compound, system, functional, remark, net growth per cycle (GPC) of Nb at 100 °C [atoms/nm²], net growth per cycle (GPC) of Si at 100 °C [atoms/nm²]
"thermal ALD of NbSi2 on Si-terminated NbSi2(10-12) from NbI5, then SiCl4, then H2", "doses: 10 Pa for 2 s then 100 Pa for 10 s then 100 Pa for 10 s, with 5 s purges", a mean-field microkinetic model on r2SCAN+rVV10//rev-vdW-DF2 (worse than guessing on published processes), "this model missed its lab check; saturation is unsure, as dense layers rebuild the surface; no growth of NbSi2, with solid Nb3I8 favoured; that may be false, as this functional puts deposition too far uphill", 0.00, 0.00